| crystal | space group | system | functional | result |
|---|---|---|---|---|
| Pt₃ReY₂Si₄ | P-4m2, #115 | - | HSE12 | density of electronic states g(E) within roughly 0.2 eV on either side of the Fermi level 0.242 states/eV per atom |
| epsilon-Co₃N | - | -1.5% (11-20) biaxial strain, out-of-plane dimension fixed | r²SCAN | density of electronic states g(E) within roughly 0.2 eV on either side of the Fermi level 0.900 states/eV per atom; electron spin polarization in an energy window around EF -62.43 %; maximum local spin moment 1.257 μ_B |
| ReB₃ | R-3m, #166 | - | rVV10 | density of electronic states g(E) within roughly 0.2 eV on either side of the Fermi level 0.333 states/eV per atom |
| SnHf₃C₄ | Pm, #6 | fixed Ge₃SnC₄ cell | GGA-PBEsol | density of electronic states g(E) within roughly 0.2 eV on either side of the Fermi level 0.563 states/eV per atom |